Calculated properties

According to r2SCAN+rVV10, C16H16N4O (space group P-1) has a field gradient Vzz (O) of 20.7 ×10²¹ V/m², a field gradient's asymmetry (O) of 0.79, a quadrupole coupling size (O) of 12.8 MHz and a highest NQR line (O) of 3.51 MHz.